{"compound": "monoclinic HfS4Sn", "space_group": "C2/m", "system": "two-dimensional structure, 3 layers", "method": "PBE+D3(BJ)", "energy of cleavage [J m⁻²]": 0.36}
{"compound": "orthorhombic AlN4Sc3", "space_group": "Cmmm", "system": "S atom occupying a N lattice site (next to 1 Al and 5 Sc), 1 in 16", "method": "PBE", "remark": "doubtful: it includes the strain energy of another functional's geometry", "substitution energy [eV]": 1.69}
{"compound": "cubic actinium dihydride", "space_group": "Fm-3m", "system": "neutral H vacancy, 48-atom cell, H-rich", "method": "r2SCAN+D3(BJ)", "ΔEf [eV]": 1.60}
{"compound": "B2O3", "space_group": "R-3c", "system": "sheet, 2 layers", "method": "LDA", "harmonic mean of the directional hole effective masses [m_0]": 1.253}
{"compound": "monoclinic AlGaInN4Y", "space_group": "Cm", "method": "PBE+SOC", "remark": "doubtful: it includes the strain energy of another functional's geometry", "heat of formation [eV atom⁻¹]": -0.80}
{"compound": "tetragonal HfO6Sr2Ti", "space_group": "P4mm", "method": "PBEsol", "Voigt–Reuss–Hill shear modulus [GPa]": 91.93, "E_Hill [GPa]": 230.8, "elastic constant C11 [GPa]": 309.9, "elastic constant C12 [GPa]": 117.9, "elastic constant C13 [GPa]": 87.85, "elastic constant C33 [GPa]": 230.9}
{"compound": "(10-10) trigonal Al2Zn surface", "space_group": "P-3m1", "system": "14.5 Å film", "method": "PBE+D3", "theoretical energy band gap [eV]": 0.00}
{"compound": "tetragonal Al4Sr", "space_group": "I4/mmm", "method": "PBE", "a-axis lattice constant [angstrom]": 4.464, "unit-cell edge length c [angstrom]": 11.26, "mass density [g cm⁻³]": 2.893, "average nearest-neighbor distance [angstrom]": 2.808, "mean Al–neighbor distance (4 nearest neighbors) [angstrom]": 2.683, "experiment": "a = 4.46 Å (BaAl4 type (D1_3), X-ray diffraction), density = 2.948 g/cm³ (X-ray density)"}
{"compound": "rhombohedral In2N5Sc2Y", "space_group": "R3m", "system": "neutral Sc antisite on the In site (site 1 of 2), 30-atom cell, from the pure elements", "method": "r2SCAN", "ΔEf [eV]": -4.26}
{"compound": "monoclinic H2MnO2", "space_group": "C2/m", "system": "Co atom occupying a Mn lattice site, 1 in 6", "method": "HSE06", "remark": "doubtful", "theoretical largest energy gap near the Fermi level [eV]": 3.051}
{"compound": "monoclinic AgAl", "space_group": "P2/m", "method": "PBE+D3", "DOS near EF (about ±0.2 eV) [states/eV per atom]": 0.329}
{"compound": "In5GaTe2Se4", "system": "sheet", "method": "LDA", "harmonic mean of the directional hole effective masses [m_0]": 0.230}
{"compound": "orthorhombic GeO4Si", "space_group": "C2221", "method": "HSE06@PBE", "theoretical energy band gap [eV]": 6.12}
{"compound": "wurtzite AlN", "space_group": "P63mc", "system": "(10-10) surface, 5.4 Å film", "method": "LDA", "theoretical direct band gap [eV]": 2.767, "experiment": "bulk AlN (P63mc): band gap = 6.1 eV (direct)"}
{"compound": "(100) orthorhombic AsGa3P2 surface", "space_group": "Imm2", "system": "7.8 Å film", "method": "HSE06@PBE", "theoretical direct band gap [eV]": 2.025}
{"compound": "hexagonal Mo2Se8TiW", "space_group": "P-6m2", "system": "neutral Ti antisite on the Mo site, 36-atom cell, from the pure elements", "method": "MACE-MPA-0 (machine-learned potential)", "remark": "doubtful: it includes the strain energy of another functional's geometry", "ΔEf [eV]": -0.90}
{"compound": "(11-20) rhombohedral AlAs2B surface", "space_group": "R3m", "system": "5.5 Å film", "method": "PBEsol", "surface energy σ [J m⁻²]": 0.62}
{"compound": "hexagonal HfMoN2", "space_group": "P-6m2", "system": "neutral N vacancy (next to 3 Hf and 2 Mo), 32-atom cell, from the pure elements", "method": "PET-OMat-S (machine-learned potential)", "ΔEf [eV]": 2.48}
{"compound": "monoclinic antimony phosphate", "space_group": "P21/m", "system": "two-dimensional structure, 2 layers", "method": "PBE+D4", "electron effective mass m* [m_0]": 3.18}
{"compound": "silica", "system": "(001)-cut slab, about 9 Å thick, with S for the outermost O", "method": "HSEsol", "IP [eV]": 7.93}
{"compound": "rhombohedral GaInS3", "space_group": "R3c", "method": "PBE", "Voigt–Reuss–Hill shear modulus [GPa]": 21.68, "E_Hill [GPa]": 59.33, "elastic constant C11 [GPa]": 123.2, "elastic constant C12 [GPa]": 72.95, "elastic constant C13 [GPa]": 43.72, "elastic constant C33 [GPa]": 114.9}
{"compound": "triclinic ReW6", "space_group": "P-1", "system": "Mn atom occupying a Re lattice site, 1 in 4", "method": "PBEsol", "substitution energy [eV]": 0.07}
{"compound": "rhombohedral AlBi2O6Sc", "space_group": "R3", "method": "r2SCAN", "elastic constant C13 [GPa]": 37.39, "elastic constant C33 [GPa]": 167.8, "elastic constant C44 [GPa]": 43.98}
{"compound": "monoclinic N4Nb3Ta", "space_group": "C2", "method": "RPBE", "heat of formation [eV atom⁻¹]": -0.97}
{"compound": "hexagonal molybdenum monoarsenide", "space_group": "P63/mmc", "method": "LDA (VWN)", "DOS near EF (about ±0.4 eV) [states/eV per atom]": 0.488}
{"compound": "(100) orthorhombic Ag2NiSn surface", "space_group": "Pmn21", "system": "6.8 Å film", "method": "PBEsol", "surface energy σ [J m⁻²]": 0.96}
{"compound": "(10-11) rhombohedral lithium orthotellurate surface", "space_group": "R-3", "system": "10.0 Å film", "method": "HSE06@PBE", "theoretical energy band gap [eV]": 4.39}
{"compound": "Mo4S3SeTe4", "system": "two-dimensional structure", "method": "PBEsol", "theoretical energy band gap [eV]": 1.23}
{"compound": "orthorhombic palladium disulfide", "space_group": "Pbca", "system": "neutral S vacancy, 24-atom cell", "method": "rev-vdW-DF2", "avg. 1NN radial relaxation around the defect (+ outward, − inward) [angstrom]": -0.122, "greatest distance moved by any host atom [angstrom]": 0.381}
{"compound": "brizziite (sodium antimonate)", "method": "r2SCAN", "theoretical energy band gap [eV]": 3.56, "experiment": "band gap = 3.6 eV (ilmenite)"}
{"compound": "(010) monoclinic GaN4ScY2 surface", "space_group": "Cm", "system": "6.5 Å film", "method": "r2SCAN", "surface energy σ [J m⁻²]": 1.50}
{"compound": "CsCl-type AlCo", "method": "PET-OMat-S (machine-learned potential)", "cell volume per atom [Å^3/atom]": 11.6}